Computed values

According to r2SCAN+SOC, the point defect Ti(Zr) (site 3 of 3) in HfZr5P6 (space group C2/m) (1/15 substitution) has a D(E) averaged from about 0.4 eV below to about 0.4 eV above EF of 0.511 states/eV per atom.
At the r2SCAN level, Pb substituting for Si (site 1 of 3) in Y2PtNi3Si4 (space group P-4m2) (1 in 16) shows a D(E) averaged from about 0.4 eV below to about 0.4 eV above EF of 0.455 states/eV per atom.
According to PBEsol, a neutral Ti vacancy (site 4 of 5) in Ti12NiAl3 (space group P4/mmm) (32-atom cell) has a D(E) averaged from about 0.4 eV below to about 0.4 eV above EF of 1.268 states/eV per atom.
At the HSE06 level, the point defect Hg(In) (next to 3 In and 6 La) in La3Co2In4 (space group P3) (1/12 substitution) (remark: doubtful: the result may owe much to the strain of another method's geometry) shows a D(E) averaged from about 0.4 eV below to about 0.4 eV above EF of 0.527 states/eV per atom.
According to r2SCAN, the point defect Ni(Pd) in Mg5PdZn2 (space group Fmmm) (1/4 substitution) has a D(E) averaged from about 0.4 eV below to about 0.4 eV above EF of 0.315 states/eV per atom.
At the HSE06 level, the neutral point defect V(Al) (14-fold site) in ZrFe4Al8 (space group I4/mmm) (26-atom simulation cell) shows a D(E) averaged from about 0.4 eV below to about 0.4 eV above EF of 0.338 states/eV per atom, a spin polarization near the Fermi level of -19.57 %, a total spin magnetic moment of the cell of 17.43 μ_B and a maximum spin magnetic moment on a single atom of 2.632 μ_B.
According to OFR2, Pt2Zn3Ge2 (space group P6_3/mmc) has a D(E) averaged from about 0.4 eV below to about 0.4 eV above EF of 0.284 states/eV per atom.
According to r2SCAN, the neutral point defect B(i) in IrIn5 (space group I4/mcm) (24-atom simulation cell) has a D(E) averaged from about 0.4 eV below to about 0.4 eV above EF of 0.261 states/eV per atom.
At the LDA level, La5Ag2In (space group I4/mcm) shows a D(E) averaged from about 0.4 eV below to about 0.4 eV above EF of 1.357 states/eV per atom.
According to r2SCAN, Bi substituting for Ti (site 1 of 3) in Ti3NbAl2N2 (space group P3m1) (1 in 12) has a D(E) averaged from about 0.4 eV below to about 0.4 eV above EF of 0.411 states/eV per atom.
At the PBEsol level, Y2Sc3 (space group I4/mmm) shows a D(E) averaged from about 0.4 eV below to about 0.4 eV above EF of 1.735 states/eV per atom.
According to LDA, a neutral Sn-on-Ta antisite in TaSnSSe3 (space group P3m1) (24-atom cell) has a D(E) averaged from about 0.4 eV below to about 0.4 eV above EF of 0.239 states/eV per atom.
According to HSE12s, the neutral point defect V(Pt) in PtIn5 (space group I4/mcm) (24-atom simulation cell) has a D(E) averaged from about 0.4 eV below to about 0.4 eV above EF of 0.299 states/eV per atom.
According to optPBE-vdW, FeSb2O6 (space group P42/mnm) has a D(E) averaged from about 0.4 eV below to about 0.4 eV above EF of 0.208 states/eV per atom, a spin polarization near the Fermi level of -85.25 % and a maximum spin magnetic moment on a single atom of 3.651 μ_B.
At the BEEF-vdW level, YIr3 (space group C2/m) shows a D(E) averaged from about 0.4 eV below to about 0.4 eV above EF of 0.897 states/eV per atom.
At the r2SCAN level, Nb2Sn4S6Se5Cl (space group Cm) (close pair) (remark: doubtful: the average over energy may be far from the value at the Fermi level itself, and can even change the other way) shows a D(E) averaged from about 0.4 eV below to about 0.4 eV above EF of 0.161 states/eV per atom.